DFT results

Al on Zr's site next to Ge on Zr's site in monoclinic ZrO2 in P21/c (charge 0, spin 1/2, about C1 symmetry, nucleus: O with 1 Al at 1.88 Å and 2 Zr at 2.02 to 2.15 Å, 2.61 Å from the atom with the most spin) was studied in r²SCAN on HSE06 geometries (remark: a lower, rearranged state exists; in a test radical the isotropic part was over 25% off the all-electron value), where its ¹⁷O Fermi contact term equals -3.04 MHz and its ¹⁷O dipolar hyperfine coupling T (A∥ = a_iso + 2T) equals -3.98 MHz.